First-principles data

According to r²SCAN+U+rVV10, K2Cu2Cl5 (space group No. 46) has a mean Bader atomic volume of potassium of 20.4 Å3, a mean Bader atomic volume of copper of 13.4 Å3 and a mean Bader atomic volume of chlorine of 29.9 Å3.
At the r2SCAN level, Ca2HfS4 (space group No. 55) shows an elastic modulus c11 of 107 GPa, an elastic modulus c12 of 50.5 GPa, an elastic modulus c13 of 35.0 GPa, an elastic modulus c22 of 81.0 GPa, an elastic modulus c23 of 45.4 GPa and an elastic modulus c33 of 129 GPa.
At the r²SCAN shifted to the HSE06 gap level, orthorhombic dicalcium silicide shows a theoretical excess of the optical onset over the energy gap of 0.41 eV, a threshold energy for direct absorption of 10 per micrometer of 1.73 eV, an absorption coefficient at 589 nm from direct transitions of 49 per μm and a η_max of an ideal 0.5 μm thick solar cell (direct transitions only) of 16.9 %.
According to r2SCAN, Ti2Rh3Pd3 (space group Pmmm) has a bulk resistivity times mean free path along the axis where the product is largest of 12.9 ×10⁻¹⁶ Ω m².
According to r2SCAN, Ni5Pt6Zn (space group Immm) has a theoretical band-gap energy (incl. SOC) of 0.00 eV.
According to r2SCAN, La3Tl2Sn5 (space group No. 65) has a bulk resistivity times mean free path along the axis where the product is largest of 28.2 ×10⁻¹⁶ Ω m².
At the r2SCAN level, LaCoRh2Ga4 (space group No. 166) shows a La 5d orbital occupancy per atom of 2.1, a barycentre of the filled part of the La 5d band referenced to the Fermi energy of -1.91 eV, a La 4f orbital occupancy per atom of 0.1, a barycentre of the filled part of the La 4f band referenced to the Fermi energy of -1.46 eV, a Co 3d orbital occupancy per atom of 7.9 and a barycentre of the filled part of the Co 3d band referenced to the Fermi energy of -1.80 eV.
According to r2SCAN, YIrB4 (space group No. 55) has a nearest-neighbour B–B distance of 1.72 Å, a NN Ir–B separation of 2.24 Å and a NN Y–B separation of 2.63 Å.
According to r2SCAN, Ba6H8S (space group No. 148) has a DOS at the Fermi level of 0.11 per eV per atom.
According to r²SCAN+rVV10, Ti2TaS6 (space group No. 162) has a reflection dip wavelength λ_dip of 400 nm and a reflectivity at the bottom of the spectral dip of 21 %.
According to r2SCAN, Sc5Ag (space group No. 8) has a max. atomic-sphere spin moment ms of 0.41 Bohr magnetons.
According to r2SCAN, Y6N5 (space group No. 12) has an elastic modulus c46 of -4.3 GPa.
At the r²SCAN+rVV10 level, K3La2SmS6 (space group No. 12) (remark: 4f levels left out) shows a theoretical minimum direct band gap of 3.01 eV.
According to r2SCAN, TaCo4Cu (space group No. 216) has a Ta spin moment magnitude (with SOC) of 0.45 Bohr magnetons, a Co spin moment magnitude (with SOC) of 1.65 Bohr magnetons and a net spin moment with SOC of 5.51 μB per formula unit.
According to HSE06, Na3MgMn2O6 (space group No. 1) has a magnitude of the largest Mn magnetic moment within atomic spheres of 3.36 Bohr magnetons.
According to r2SCAN, AcSnH (space group Cmcm) has a mean ε2 over 800–2500 nm (interband only, no Drude term) of 16.
According to r²SCAN+U, Sr2ScMoO6 (space group No. 14) has a Sc NQCC (absolute value) of 15.0 MHz, a highest Sc NQR frequency of 3.17 MHz, a zz component of the Mo electric-field-gradient tensor in its principal axis system of 7.94 ×10²¹ V/m², a ηQ(Mo) of 0.07, a Mo NQCC (absolute value) of 4.22 MHz and a highest Mo NQR frequency of 1.27 MHz.
At the r2SCAN level, Cr4Rh2Ir3 (space group No. 12) shows a zz component of the Rh electric-field-gradient tensor in its principal axis system of 3.08 ×10²¹ V/m² and a ηQ(Rh) of 0.38.
According to r2SCAN, Mg4IrGe (space group C2/c) has a V/N of 21 Å3/atom.
At the r²SCAN+rVV10 level, Rb3KTh2Te6 (space group No. 12) shows a Rb 4p orbital occupancy per atom of 6.0, a band center ε_4p − E_VBM of occupied Rb states of -10.99 eV, a K 3p orbital occupancy per atom of 6.0, a band center ε_3p − E_VBM of occupied K states of -13.11 eV, a Th 6d orbital occupancy per atom of 2.4 and a Th 5f orbital occupancy per atom of 0.6.
According to r²SCAN + SOC, Hf4Fe3Ni (space group Pmmm) has a magnetocrystalline anisotropy energy per unit volume of 0.92 MJ/m³, an E_MCA of 0.24 meV per magnetic atom and a spin magnetization of 0.18 T.
At the r2SCAN level, Y2BiOsO8 (space group No. 65) shows a NN Os–O separation of 1.88 Å, a NN Bi–O separation of 2.16 Å and a NN Y–O separation of 2.17 Å.
According to r²SCAN+rVV10, AgBiO2 (space group No. 11) has a pressure derivative of the band gap of -44.1 meV/GPa, a theoretical change in band gap per unit volumetric strain of 2.25 eV, a theoretical volume deformation potential of the minimum direct band gap of 1.60 eV and a hydrostatic bulk modulus of 51.1 GPa.
At the r2SCAN level, Y3AlO (space group Pm-3m) shows a B0 of 89 GPa.